Task: estimate the LDA result for orthorhombic Y2Mn2FeCoGe4 [C222, orthorhombic] (remark: doubtful: it includes the strain energy of another functional's geometry).
Answer: mixing energy relative to YMnFeGe2 and YMnCoGe2 in the I-4m2 structure 1.213 meV per atom